* Th₂O(PO₄)₂ (dithorium oxide phosphate) in Cmce, #64, Zr atom occupying a Th lattice site (Zr_Th): r2SCAN with HSE06 band edges (-1/0) level relative to the valence band maximum 5.94 eV, (-1/0) level's depth below the conduction band minimum 1.01 eV
* ZnSc2S4 in Fd-3m, self-trapped electron: DFT (r2SCAN) (remark: no self-trapped carrier was found) polaron self-trapping energy 0.00 eV
* apatite-type Ba₂La₃Si₃O₁₂F (0001) surface, terminated by half a layer of Ba over 3 O, La₃Si₃O₆F, 3 O, 2 Ba and 3 O, from the bulk band edges: hybrid DFT (HSE06) VBM depth below vacuum 6.46 eV
* Ba₂HgS₃ (100) surface in Pnma, #62, terminated by Ba over S (out of HgS), Ba, S, Hg (out of HgS) and S, from the bulk band edges: hybrid DFT (HSE06) electron affinity 1.09 eV
* ordered Hg₀.₇₅Zn₀.₂₅S (110) surface in P-43m, #215, terminated by S over 2 Hg, from the bulk band edges: hybrid DFT (HSE06) electron affinity 5.30 eV
* In2HfF6 in P-3m1: r2SCAN+rVV10 monolayer thickness excluding van der Waals radii 5.44 Å, monolayer strain on release from the crystal 0.5 %, bulk interlayer spacing 6.37 Å, minimum interlayer atom–atom distance 3.43 Å
* ordered W₀.₅Mo₀.₅Se₂ in Cmm2, #35, antisite Se on the Mo sublattice (Se_Mo): r2SCAN+rVV10 with HSE06 band edges (remark: further charges may be stable) N_unpaired (q = 0) 0.00, N_unpaired (q = -1) 1, N_unpaired (q = -2) 0.00
* Ge2O3F2 in P-1, (01-1) surface, ending in F (out of OF2) over half a plane of Ge, OF (out of OF2) and O: DFT (r2SCAN) surface energy 0.45 J/m2
* ordered Sr₀.₂₅Ca₀.₇₅F₂ (221) surface in Pm-3m, #221, terminated by half a layer of F over SrCa, from the bulk band edges: DFT (r2SCAN) VBM depth below vacuum 7.87 eV
* low quartz (silica), N-Mg pair (N_O–Mg_Si): DFT (r2SCAN) (remark: Mg_Si–N_O(-3) may not be converged; Mg_Si–N_O can rearrange into a lower defect) (-3/-2) level relative to the valence band maximum 4.68 eV
* AgBiCr4O14 in I4, (100) surface, ending in O over O, half a plane of O and Cr: DFT (r2SCAN) surface energy 0.30 J/m2
* Ba2CaTeO6 in Fm-3m, Te vacancy, in the growth that favours it most: r2SCAN with HSE06 band edges (remark: further charges may be stable) formation energy for EF in the middle of the band gap 6.43 eV
* R-Nb2O5 in C2/m, Mo on Nb's site: r2SCAN with HSE06 band edges (remark: further charges may be stable) ZPL (h⁺ capture at q = 0) 2.80 eV, Franck–Condon relaxation energy on hole trapping by the 0 charge state 0.84 eV, average vibrational quantum for hole capture by a center of charge 0 86 meV, S (Huang–Rhys, lower bound) for h⁺ capture at q = 0 9.7, classical activation energy for non-radiative capture of a hole by the defect with charge 0 1.16 eV, free-to-bound emission peak (radiative hole capture, initial q = 0) 1.97 eV
* SrCaZnAsP (010) surface in Cmc2₁, #36, terminated by Sr over As, from the bulk band edges: DFT (r2SCAN) electron affinity 1.73 eV
* Be₂Sn₂As₃P in C2, #5, C atom occupying an As lattice site (C_As), 4c site (0.25, 0.74, 0.7), most favorable growth conditions for this defect: r2SCAN with HSE06 band edges formation energy for EF in the middle of the band gap 2.18 eV
* In₂S₃ (indium sulfide) in I4₁/amd, #141, antisite S on the In sublattice (S_In), site multiplicity 16, Wyckoff letter h, frac. coords 0 0.02 0.67: DD-RSH-CAM (remark: further charges may be stable) (0/+1) level relative to the valence band maximum 1.58 eV, (0/+1) level's depth below the conduction band minimum 0.67 eV